Calculated properties

[transition-state theory on r2SCAN+rVV10] single adatom of Ag at a step of type A (square microfacet) on Re(0001) (remark: this method missed its lab check on barriers): rate per path of hopping along the step's foot (25 °C) = 3.4e+06 s⁻¹, rate per path of hopping along the step's foot (100 °C) = 5.4e+07 s⁻¹, rate per path of hopping along the step's foot (250 °C) = 1.3e+09 s⁻¹, rate per path of hopping along the step's foot (400 °C) = 7.3e+09 s⁻¹
[transition-state theory on r2SCAN+rVV10 with RPBE's prefactor] single Zr adatom at a close-packed step of fcc Co(100) (remark: this method missed its lab check on barriers; only a scale, as the barrier is under 3 kT): rate per path of hopping along the step's foot (100 °C) = 7.7e+10 s⁻¹, rate per path of hopping along the step's foot (250 °C) = 1.8e+11 s⁻¹, rate per path of hopping along the step's foot (400 °C) = 2.8e+11 s⁻¹
[transition-state theory on PBEsol with r2SCAN+rVV10's prefactor] single magnesium adatom at the B-type step edge, with its triangular microfacet, on gold (111) (remark: the same calculation in r2SCAN+rVV10 missed its lab check on barriers): rate per path of hopping along the step's foot (25 °C) = 9.8e+08 s⁻¹, rate per path of hopping along the step's foot (100 °C) = 4.8e+09 s⁻¹, rate per path of hopping along the step's foot (250 °C) = 2.9e+10 s⁻¹, rate per path of hopping along the step's foot (400 °C) = 7.9e+10 s⁻¹
[transition-state theory on RPBE with r2SCAN+rVV10's prefactor] single adatom of Au at a step of type A (square microfacet) on Ir(111) (remark: the same calculation in r2SCAN+rVV10 missed its lab check on barriers): rate per path of hopping along the step's foot (25 °C) = 210000 s⁻¹, rate per path of hopping along the step's foot (100 °C) = 5.7e+06 s⁻¹, rate per path of hopping along the step's foot (250 °C) = 2.5e+08 s⁻¹, rate per path of hopping along the step's foot (400 °C) = 2e+09 s⁻¹
[transition-state theory on PBEsol with r2SCAN+rVV10's prefactor] single adatom of Bi at a step of type A (square microfacet) on Al(111) (remark: the same calculation in r2SCAN+rVV10 missed its lab check on barriers): rate per path of hopping along the step's foot (25 °C) = 5.7e+06 s⁻¹, rate per path of hopping along the step's foot (100 °C) = 7e+07 s⁻¹, rate per path of hopping along the step's foot (250 °C) = 1.2e+09 s⁻¹, rate per path of hopping along the step's foot (400 °C) = 5.9e+09 s⁻¹
[transition-state theory on PBEsol] a single In adatom at an A step (with a square microfacet) of Pd(111) (remark: the same calculation in r2SCAN+rVV10 missed its lab check on barriers): rate per path of hopping along the step's foot (25 °C) = 5.1e+06 s⁻¹, rate per path of hopping along the step's foot (100 °C) = 7.3e+07 s⁻¹, rate per path of hopping along the step's foot (250 °C) = 1.5e+09 s⁻¹, rate per path of hopping along the step's foot (400 °C) = 8.1e+09 s⁻¹
[transition-state theory on r2SCAN+rVV10] single Bi adatom at a close-packed step of W(110) (remark: this method missed its lab check on barriers; the slab's magnetism may be an artefact): rate per path of hopping along the step's foot (25 °C) = 20000 s⁻¹, rate per path of hopping along the step's foot (100 °C) = 730000 s⁻¹, rate per path of hopping along the step's foot (250 °C) = 4.4e+07 s⁻¹, rate per path of hopping along the step's foot (400 °C) = 4.3e+08 s⁻¹
[transition-state theory on RPBE] single Ti adatom at a close-packed step of Ni(100) (remark: the same calculation in r2SCAN+rVV10 missed its lab check on barriers): rate per path of hopping along the step's foot (25 °C) = 1.6e+06 s⁻¹, rate per path of hopping along the step's foot (100 °C) = 3.1e+07 s⁻¹, rate per path of hopping along the step's foot (250 °C) = 8.8e+08 s⁻¹, rate per path of hopping along the step's foot (400 °C) = 5.7e+09 s⁻¹
[transition-state theory on RPBE with PBEsol's prefactor] a single Co adatom at an A step (with a square microfacet) of Pt(111) (remark: the same calculation in r2SCAN+rVV10 missed its lab check on barriers): rate per path of hopping along the step's foot (25 °C) = 16 s⁻¹, rate per path of hopping along the step's foot (100 °C) = 3500 s⁻¹, rate per path of hopping along the step's foot (250 °C) = 1.6e+06 s⁻¹, rate per path of hopping along the step's foot (400 °C) = 4.7e+07 s⁻¹
[transition-state theory on PBEsol with r2SCAN+rVV10's prefactor] single aluminum adatom at the B-type step edge, with its triangular microfacet, on osmium (0001) (remark: the same calculation in r2SCAN+rVV10 missed its lab check on barriers): rate per path of hopping along the step's foot (25 °C) = 2.6e+08 s⁻¹, rate per path of hopping along the step's foot (100 °C) = 1.7e+09 s⁻¹, rate per path of hopping along the step's foot (250 °C) = 1.4e+10 s⁻¹, rate per path of hopping along the step's foot (400 °C) = 4.6e+10 s⁻¹
[transition-state theory on r2SCAN+rVV10 with PBEsol's prefactor] single titanium adatom at the B-type step edge, with its triangular microfacet, on rhodium (111) (remark: this method missed its lab check on barriers; the slab's magnetism may be an artefact): rate per path of hopping along the step's foot (25 °C) = 3.4e+09 s⁻¹, rate per path of hopping along the step's foot (100 °C) = 1.1e+10 s⁻¹, rate per path of hopping along the step's foot (250 °C) = 4.5e+10 s⁻¹
[transition-state theory on RPBE with PBEsol's prefactor] single Pd adatom at a close-packed step of Ta(110) (remark: the same calculation in r2SCAN+rVV10 missed its lab check on barriers): rate per path of hopping along the step's foot (25 °C) = 60000 s⁻¹, rate per path of hopping along the step's foot (100 °C) = 2e+06 s⁻¹, rate per path of hopping along the step's foot (250 °C) = 1.1e+08 s⁻¹, rate per path of hopping along the step's foot (400 °C) = 9.6e+08 s⁻¹
[transition-state theory on PBEsol with r2SCAN+rVV10's prefactor] a single Hf adatom at a B step (with a triangular microfacet) of Cu(111) (remark: the same calculation in r2SCAN+rVV10 missed its lab check on barriers; the adatom is metastable, as it's lower once it enters or rearranges the surface): rate per path of hopping along the step's foot (25 °C) = 2.5e+08 s⁻¹, rate per path of hopping along the step's foot (100 °C) = 1.4e+09 s⁻¹, rate per path of hopping along the step's foot (250 °C) = 1.1e+10 s⁻¹, rate per path of hopping along the step's foot (400 °C) = 3.2e+10 s⁻¹
[transition-state theory on r2SCAN+rVV10] single adatom of Mn at a step of type A (square microfacet) on Zn(0001) (remark: this method missed its lab check on barriers; the adatom is metastable, as it's lower once it enters or rearranges the surface; only a scale, as the barrier is under 3 kT): rate per path of hopping along the step's foot (250 °C) = 2e+11 s⁻¹, rate per path of hopping along the step's foot (400 °C) = 3.6e+11 s⁻¹
[transition-state theory on PBEsol with r2SCAN+rVV10's prefactor] single silver adatom at the B-type step edge, with its triangular microfacet, on magnesium (0001) (remark: the same calculation in r2SCAN+rVV10 missed its lab check on barriers; the adatom is metastable, as it's lower once it enters or rearranges the surface): rate per path of hopping along the step's foot (25 °C) = 5.1e+07 s⁻¹, rate per path of hopping along the step's foot (100 °C) = 4e+08 s⁻¹, rate per path of hopping along the step's foot (250 °C) = 4.2e+09 s⁻¹, rate per path of hopping along the step's foot (400 °C) = 1.6e+10 s⁻¹
[transition-state theory on r2SCAN+rVV10 with PBEsol's prefactor] single adatom of Zr at a step of type A (square microfacet) on Ru(0001) (remark: this method missed its lab check on barriers; the slab's magnetism may be an artefact): rate per path of hopping along the step's foot (25 °C) = 950 s⁻¹, rate per path of hopping along the step's foot (100 °C) = 76000 s⁻¹, rate per path of hopping along the step's foot (250 °C) = 1.1e+07 s⁻¹, rate per path of hopping along the step's foot (400 °C) = 1.8e+08 s⁻¹